crystal; symmetry; system; theory; remark; result
hexagonal tantalum nitride; #187; Ca on the Ta site; DFT (r2SCAN); a structure wasn't relaxed in its final electronic state; "Bader charge of Ca 1.22 e; magnetic moment of Ca 0.05 μB; relaxation volume 4.2 Å³; shortest Ca-N distance 2.32 Å; shortest Ca-Ta distance 2.88 Å"
cubic AlMo3; #223; Ca on the Mo site; DFT (r2SCAN); -; "Bader charge of Ca 1.02 e; magnetic moment of Ca 0 μB; relaxation volume 8.5 Å³; shortest Ca-Mo distance 2.55 Å; shortest Ca-Al distance 2.81 Å"
added Ca atom in a-In2O3; -; charge state q = +2, lowest-energy site per supercell, averaged over supercells; DFT (r2SCAN); a learned potential made the glass; "Bader charge of Ca 1.58 e; net spin moment 0.0 μB"
TiSi2; Cmcm; Ca on Si's site, the lowest of the inequivalent sites; DFT (r2SCAN); -; "Bader charge of Ca 1.03 e; magnetic moment of Ca 0 μB; relaxation volume 16.0 Å³; shortest Ca-Si distance 2.72 Å; shortest Ca-Ti distance 2.72 Å"
added Ca atom in a-Ta3N5; -; q = +2, mean over supercells; DFT (r2SCAN); a learned potential made the glass; "Bader charge of Ca (at the transition state of migration) 1.46 e; net spin moment (at the transition state of migration) 0.0 μB; distance from Ca to its nearest atom (at the transition state of migration) 2.17 Å; strain energy of the glass (at the transition state of migration) 4.14 eV"
cubic boron arsenide; #216; calcium on a boron site at a coherent twin boundary (CTB) on (111), rotational twin, defect charge q = -1; r²SCAN (VASP); -; "Bader charge of Ca (on the site nearest the fault plane) 1.2 e; shortest Ca-As distance (on the site nearest the fault plane) 2.464 Å; displacement of Ca off its site (on the site nearest the fault plane) 1.31 Å; Bader charge of Ca (far from the fault) 1.2 e; shortest Ca-As distance (far from the fault) 2.483 Å; displacement of Ca off its site (far from the fault) 1.07 Å"